Computed values

HSE06 predicts that Mo incorporated on the Zr sublattice (site 2 of 2) in SrHfZr2N4 in R3m (site fraction 1/8) (remark: doubtful: it includes the strain energy of another functional's geometry) has a substitution energy of 3.16 eV. PBEsol gives Ni incorporated on the Pd sublattice in HfZr2Pd in P4/mmm (site fraction 1/8) a substitution energy of 0.76 eV. PBEsol predicts that V substituting for Pt (next to 3 Pt and 3 Te) in mitrofanovite Pt3Te4 in R-3m (1 in 12) has a substitution energy of 0.58 eV. LDA gives Cu incorporated on the Zn sublattice (site 3 of 4) in MgZn2O3 in Amm2 (site fraction 1/8) (remark: doubtful: it includes the strain energy of another functional's geometry) a substitution energy of 2.23 eV.